| Compound | Symmetry | Theory | Computed band gap [eV] |
|---|---|---|---|
| K2LaO(AsO4) | Ima2 | r2SCAN | 3.6 |
| LiYbAs | Pnma | r2SCAN | 0.0 |